First-principles data

M-YTaO4 [C2/c, No. 15] by r²SCAN → bulk modulus 165 GPa
MnFeAl [Pmmm, No. 47] by r²SCAN → bulk modulus 117 GPa
Hg2GeTe4 [I-4, No. 82] by r²SCAN → bulk modulus 29 GPa
SrSm2S2F4 [I4/mmm, No. 139] by r²SCAN+rVV10 → bulk modulus 105 GPa
Ba8La15TiO32 [C2/m, No. 12] by r²SCAN → bulk modulus 92 GPa
Dy6C3S2 [C2/m, No. 12] by r²SCAN → bulk modulus 95 GPa
PdPt2Te6 [P-31m, No. 162] by r²SCAN+rVV10 → bulk modulus 58 GPa
Hf3Zr5N8 [R-3m, No. 166] by LDA → bulk modulus 290 GPa
Ra3V4O13 [C2/c] by r²SCAN → bulk modulus 45 GPa
KTb2CuS4 [Cmcm, No. 63] by r²SCAN+rVV10 → bulk modulus 61 GPa
Cu16Zn7FeSn8S32 [I-4, No. 82] by r²SCAN → bulk modulus 77 GPa
SrPd5 [P6/mmm] by r²SCAN → bulk modulus 121 GPa
TbIrSi [Pnma, No. 62] by r²SCAN → bulk modulus 151 GPa
In4GeSe4 [Pa-3, No. 205] by r²SCAN+rVV10 → bulk modulus 33 GPa
Hf2Os3Al [R-3m, No. 166] by r²SCAN → bulk modulus 236 GPa
Mo3Se3Br [R-3, No. 148] by r²SCAN → bulk modulus 39 GPa